First-principles data

wurtzite AlN, C_N-Zn_Al, most stable geometry for each charge state by DFT-HSE06 (remark: the pair may not be bound; not checked against measurements) => (−/2−) charge transition level above the VBM 2.94 eV, pressure derivative of the (-1/-2) level position above the valence-band maximum 8 meV/GPa, shift per unit pressure of the (-1/-2) trap depth measured from the conduction band edge, EC − ET 36 meV/GPa
isolated Mn adatom on Rh(111) under 3% biaxial tensile strain by transition-state theory on PBEsol (remark: not checked against measurements) => single-path hopping rate in the most favorable direction at 25 °C 3.7e+09 s⁻¹, single-path hopping rate in the most favorable direction at 100 °C 1.4e+10 s⁻¹, single-path hopping rate in the most favorable direction at 250 °C 6e+10 s⁻¹
tetragonal Al₃Hf (I4/mmm), free-standing [110] nanowire (d = 0.56 nm), Al3Ti-type (D022), 8 atoms per axial period, composition Al₆Hf₂ by DFT-r2SCAN (remark: this method missed its lab check on elements' work functions; partly reconstructed from the ideal cut; magnetic here, unlike the bulk, perhaps spuriously) => work function 3.64 eV
gas-phase abstraction Ru(dmbd)(CO)3 + Br → Ru(CH3C(CH2)C(CH2)CH2)(CO)3 + HBr, dmbd: 2,3-dimethylbutadiene by ωB97X-D3(BJ) => r(C–H) of the reacting bond in the first reactant 1.10 Å, Mayer's bond order for the reacting carbon-hydrogen bond in the first-listed reactant 0.96, Hirshfeld atomic charge on ruthenium in reactant 1 0.29 e, Hirshfeld charge of the reaction-site C atom in the first reactant -0.11 e
sphalerite (ZnS), Na_Zn-Hᵢ, most stable geometry for each charge state by DD-r2SCAN (remark: the pair may not be bound; not checked against measurements) => (0/2−) charge transition level above the VBM 3.02 eV, pressure derivative of the (0/-2) level position above the valence-band maximum 2 meV/GPa, shift per unit pressure of the (0/-2) trap depth measured from the conduction band edge, EC − ET 59 meV/GPa
solution-phase reaction H₂O₂ + SiF(OH)₂(NHSiH₃) → SiH₃(NH₂) + SiF(OH)₂(OOH) (solvent: water), 1 mol dm⁻³ in pure water, undissociated forms, no explicit solvent by ωB97M-V/SMD//B3LYP-D4 (remark: checked against only a few measurements) => free energy of reaction ΔGr (T = 25 °C) -5.5 kJ/mol, ΔE_elec of reaction -1.5 kJ/mol
Mg-for-Si substitution at one site 0.6 Å below the Si-terminated hexagonal MoSi₂(10-11) surface by rev-vdW-DF2 (remark: this method missed its lab check on pure metals) => substitution energy of Mg for Si relative to bulk Mg and bulk Si -0.03 eV, segregation energy ΔE_seg referenced to a like site 4.5 Å beneath the surface (negative values favour this site) -1.29 eV
the reaction WBr* → W* + Br* on Si-terminated tetragonal WSi2(112) precovered with 14.5 Si per nm², 1.24 nm² cell by harmonic transition-state theory on rev-vdW-DF2 (remark: this method missed its lab check on clean surfaces' barriers; an adsorbed state may be short-lived; the barrier may be too high, as the path starts above the reactants' lowest state; the search may have missed a lower arrangement of the layer) => log₁₀(k_−1/s⁻¹), reverse step, per site with θ = 1 for each reacting adsorbate, T = 300 °C 4.9
In-Zn-O in the amorphous phase (In:Zn at. ratio 5:1), Zn atom (bonded to 4 O at 1.93 to 2.05 Å), non-defective cell, melt-quench realization 3 by LAK on r2SCAN geometries (remark: such values missed their lab check; a learned potential made the glass) => C_Q(⁶⁷Zn) 21.6 MHz
added Hf atom in a-Si₃N₄, defect charge +2, EF at mid-gap, mean over cells (lowest-energy site in each) by r2SCAN+rVV10 on r2SCAN geometries (remark: not checked against measurements; a learned potential made the glass; the guest binds to a flaw of the glass in some cells) => heat of solution relative to bulk Hf 0.28 eV, solution energy relative to an isolated Hf atom -6.41 eV
unsupported (111) thin film of fluorite-structured CeO₂ (Fm-3m) with 6 cation layers, 1×2 lateral cell (102 Å²), no adsorbates, 1 substitutional Zr at Ce sites, dopants in the subsurface cation layer by PBEsol on r2SCAN+rVV10 geometries (remark: the same calculation in r2SCAN+rVV10 missed its lab check) => segregation energy from the film's middle (negative if favorable) -0.023 eV per Zr
Al3Zr (I4/mmm), randomly placed interstitial F atoms, D023 structure, 5.8 per 100 lattice sites, atoms at rest, averaged over directions by PBEsol + Kubo-Greenwood (remark: not checked against measurements) => residual (zero-temperature) resistivity 93.2 μΩ·cm, residual resistivity per unit defect concentration 16 μΩ cm per % of sites
(001)-oriented polar orthorhombic HfO₂ (space group Pca2_1) between short-circuited boron-terminated TiB₂(0001) electrodes, 8 cation layers thick, AlB₂-type TiB₂ strained to match the film, abrupt interfaces, single domain, polarization referenced to cubic fluorite by PBEsol on r2SCAN+rVV10 geometries (remark: the same calculation in r2SCAN+rVV10 missed its lab check; includes any change in the interface's bonding) => ΔΦB for electrons (P away from electrode − P toward electrode) -0.80 eV
hydroxylated m-HfO₂(-111) with 2.3 terminal and 2.3 bridging OH groups per nm², band of the antisymmetric Hf-O stretch of O bonded to two Hf (mixed with the antisymmetric Hf-O stretch of O bonded to three Hf; one mode per cell) at the reacting site after the step O-H* + O-Hf(OH)3* → (O)2Hf(OH)2* + H2O (earlier: HfCl4 binds at O-H and loses Cl as HCl, then H2O replaces the grafted group's Cl with OH, releasing HCl (three times)), cell area 1.3 nm² by r2SCAN+rVV10 (remark: not checked against measurements; the product may have lower forms; less sure, as it couples to atoms that were held) => IIR per cell (E ⊥ surface) 0.1 km/mol
trigonal V₂N (P-31m), Hf diffusing by the vacancy mechanism, occupying the V lattice site, associated with a missing V atom by DFT-r2SCAN (remark: not checked against measurements; activation energies built on it missed their lab check) => migration energy for three-dimensional diffusion 2.61 eV, highest transition-state energy among the impurity hops, referenced to the ground-state impurity–vacancy complex 2.08 eV
amorphous In-Ga oxide (In:Ga = 1:2), O atom (neighbours Ga at 1.84 Å (which has 4 O), Ga at 1.92 Å (5 O), Ga at 1.98 Å (6 O)), defect-free, quenched sample 4, 1 eV broadening, energy scale calibrated to ZnO's measured peak by LAK with a full core hole on r2SCAN geometries (remark: not checked against measurements; a learned potential made the glass) => O K-edge XANES peak height (absolute cross section, peak 1 of 3) 1.26 Mb, σ_abs at O K-edge peak 2 of 3 0.64 Mb, O K-edge XANES peak cross-section (peak 3 of 3) 0.43 Mb
cubic Y2O3 (Ia-3), interstitial H, net spin 0 μB at charge +1 and 1 μB at charge 0 by DFT-r2SCAN (remark: one charge is never the lowest (negative U); from an extrapolated curve; such values missed their lab check) => Franck–Condon shift dFC in charge state 0, from the geometry of charge state +1 1.14 eV, HR factor, q = 0, starting at the q = +1 geometry 31
a-Al₂O₃/a-InGaZn₄O₇ stack, O atom (bonded to 2 Al at 1.74 to 1.76 Å and 1 Zn at 1.93 Å; bonded to the added Zn; 3.1 Å into the amorphous Al2O3 from the interface) at Zn on Al's site (charge -1; 2.1 Å into the amorphous Al2O3 from the interface) in a stack by HSE06 ΔSCF (remark: atoms' shifts narrowly missed their lab check; one small model of the interface) => O 1s binding energy shift relative to the average inside the defect-free amorphous Al₂O₃ -0.16 eV
NH₃-aided aqueous reaction of water with the SiGe model cluster GeH₂(OH)-SiH₃ that breaks the Ge–Si bond, 3 additional explicit water molecules, 1 M etchant, direct pathway without adduct formation by r2SCAN-D4/SMD//B3LYP-D4 (remark: this method missed its lab check) => G(reactant complex) − G(separated reactants) at 25 °C 17.7 kJ/mol, Gibbs free energy of the first transition state (Ge–O formation, Ge–Si cleavage and H transfer) relative to the separated reactants at 25 °C 123.0 kJ/mol, intermediate free energy referenced to the free reactants (bond broken, entering group bonded to the centre, 25 °C) 102.5 kJ/mol, relative free energy of the second transition structure (H transfer) at 25 °C, with the sum of the isolated reactants set to zero 101.8 kJ/mol, ΔG of the product complex vs. separated reactants (25 °C) -1.8 kJ/mol
pristine (001) facet of C54-type TiSi₂, C atom (bonded to H, O and 2 C; one of 4 alike) of intact adsorbed Ti(OiPr)4, areal coverage of 0.64 per square nanometer by r2SCAN ΔSCF on r2SCAN+rVV10 geometries (remark: not checked against measurements; the thin slab distorts; the surface is metastable, as it has a lower form) => core-level C 1s binding-energy shift (relative to C bonded to H, O and 2 C in gaseous Ti(OiPr)4, after adding the adsorbate-free surface's work function) -1.56 eV, initial-state part of the C 1s shift (relative to C bonded to H, O and 2 C in gaseous Ti(OiPr)4, after adding the adsorbate-free surface's work function) 0.42 eV, final-state (screening) part of the C 1s shift (relative to C bonded to H, O and 2 C in gaseous Ti(OiPr)4, after adding the adsorbate-free surface's work function) -1.98 eV
gaseous W(OMe)3, name: trimethoxotungsten by G0W0@ωB97X-D3(BJ)//ωB97X-D3(BJ) (remark: not checked against measurements) => vertical ionization energy from occupied level 19 (counted from the HOMO, degenerate levels as one) 22.7 eV, vertical ionization energy from occupied level 20 (counted from the HOMO, degenerate levels as one) 30.0 eV, vertical ionization energy from occupied level 21 (counted from the HOMO, degenerate levels as one) 30.8 eV
B diffusion along the coincidence interface of Mo(001) with TiN(001), 8:9 surface unit cells, twist angle 45°, in-plane strain in TiN of -0.7% and -0.7% by DFT-PBEsol (remark: the same calculation in r2SCAN missed its lab check; an idealized interface) => ΔE for moving the solute from its most stable bulk Mo site to the segregation site (negative = downhill) -2.90 eV
BPSG (Si₂₈B₆P₄O₇₅ model, Si:B:P = 14:3:2), reaction P=O + HCl → P(Cl)-OH of one molecule with one P=O bond, at one 1.45 Å bond picked for a low transition state and for a low product, with the attacked P bonded to 4 O, and the double bond's O to 1 P, before the molecule comes by r2SCAN+rVV10 (remark: the glass is a bond-switching model) => Bader effective charge of the P being attacked 3.75 e, net Bader charge on the double-bond oxygen -1.46 e
zinc-blende SiGe, P_Ge-Oᵢ, an ordered alloy, charge 0, spin 1/2, about Cs symmetry, nucleus: O with 1 P at 1.59 Å and 1 Si at 1.64 Å, part of the defect, 1.59 Å from the atom with the most spin by DFT-HSE06 (remark: this charge is never the stable one; probably depends on the cell's size; sensitive to the k-mesh) => ¹⁷O principal hyperfine coupling constant (smallest in magnitude) -34.3 MHz, ¹⁷O HFC principal value Aii (second largest in magnitude) -34.3 MHz, principal component of A(¹⁷O) with the largest absolute value -34.8 MHz, core-polarization contribution to the ¹⁷O isotropic hyperfine coupling constant -1.01 MHz
clean, 2×1-reconstructed (001) face of silicon, band of the bend of OH bonded to Si (mixed with the Si-O stretch of OH bonded to Si; one mode per cell) at the reacting site after the step H2O(g) → OH* + H* (at the two atoms of one dimer (bare Si and bare Ge)), cell area 2.4 nm² by r2SCAN+rVV10 (remark: the product may have lower forms) => assigned motion's contribution to the vibrational band 44 %
rutile GeO₂, W_Ge center, defect charge +2, concentration 1e20 cm⁻³, carrier-phonon scattering not included by r2SCAN + T-matrix and Boltzmann transport (remark: this method missed its lab check on dopants that give free carriers; the defect's scattering is probably a little low) => average phonon-defect scattering rate at 1.5 THz 120 ns⁻¹, average phonon-defect scattering rate at 2 THz 6.8 ns⁻¹, average phonon-defect scattering rate at 3 THz 32 ns⁻¹, average phonon-defect scattering rate at 4 THz 150 ns⁻¹, average phonon-defect scattering rate at 6 THz 93 ns⁻¹, average phonon-defect scattering rate at 8 THz 86 ns⁻¹
amorphous In-Ga oxide (In:Ga = 1:5), O atom (of those within 4 Å) whose 1s level changes most at interstitial H (charge -1) by HSE06 ΔSCF on r2SCAN geometries (remark: not checked against measurements; a learned potential made the glass; without the cell's charged background, about 0.2 eV higher per unit of positive charge; some sites include a lasting rearrangement of the glass; most sites probably have a lower form) => average O 1s binding energy of the 5 sites bonded to 1 In and 3 Ga minus the average for O in the defect-free film -0.22 eV
BiSbTe3 (P2/m), Gd on Sb's site, an ordered alloy, with the pure elements as reservoirs by r2SCAN+rVV10 with HSE06 band edges (remark: an unsure finite-size correction; the guest's 4f shell is frozen; not checked against measurements) => defect formation energy at mid-gap -3.61 eV, defect charge state q (EF at midgap) 0.00 e
rutile SnO₂ (P4₂/mnm), Hg_Sn center, charge +1, spin 1/2, about C2h symmetry, nucleus: Hg with 6 O at 2.04 to 2.21 Å, part of the defect, 2.21 Å from the atom with the most spin by PBEsol on HSE06 geometries => ∫(ρ↑ − ρ↓) dV over the atom's Voronoi cell 0.171 electrons
the reaction CH3CCH3* → CH3CCH2* + H* on Ni/Si-terminated NiSi(010) (axes b < a < c) by r2SCAN+rVV10//rev-vdW-DF2 (remark: the same calculation in rev-vdW-DF2 missed its lab check; the barrier may be too low, as DFT didn't follow the whole path) => barrier height from the adsorbed reactant to the transition state 0.95 eV
low quartz (SiO₂), S_O-Zr_Si, spin state with total moment 1 μB for defect charge +1 and 0 μB for defect charge 0 by HISS (remark: it has rearranged away from the named sites; such values missed their lab check) => Franck–Condon shift dFC in charge state +1, from the geometry of charge state 0 1.66 eV, Franck–Condon shift dFC in charge state 0, from the geometry of charge state +1 1.56 eV
unmodified TiN (100) surface, ordered monolayer of the carboxylic acid C7HF5O2 (R-COOH → RCOO* + ½ H2, R = pentafluorophenyl), 3.2 molecules/nm², 2 per cell by optB88-vdW on rev-vdW-DF2 geometries (remark: this kind of calculation missed its lab check; such changes were mostly too negative; noisy by about 0.05 eV) => overlayer-induced change in work function ΔW 1.34 eV